First-principles data

infinite-layer CaCuO2; WC; density of states at the Fermi level: 0.174 states/eV per atom; mean Fermi velocity: 6.810 10⁵ m/s
Sn2Sb2Se5 [Cm], +2.4% (001) biaxial strain, out-of-plane dimension fixed; PBEsol (remark: doubtful); energy relative to the unstrained cell: 10.27 meV/atom
RuCu2Co2 [I4/mmm]; PBEsol; volume: 11.5 Å³ per atom
VTaO4 [Cmc21]; PET-OMat-S (machine-learned potential); lowest optical phonon at the zone centre (negative if imaginary): -68.45 cm⁻¹
ordered InP0.375As0.625 [Pm], Pm ordering, 42% unlike pairs; SevenNet-0 (machine-learned potential); volume: 28.2 Å³ per atom
ordered Sn0.5Si0.5O2 [Cmmm], -0.5% axial strain in the [100] direction; PBE; energy relative to the unstrained cell: 0.362 meV/atom; uniaxial stress, positive in tension: -1.906 GPa
LaScMn2O6 [P-3m1]; MACE-MPA-0 (machine-learned potential) (remark: without LO-TO splitting); top optical phonon: 682 cm⁻¹
MgZnO2 [P3m1]; HSE06@PBE; calculated band gap: 3.09 eV [experiment: Mg0.5Zn0.5O (alloy): band gap = 4.5 eV (film)]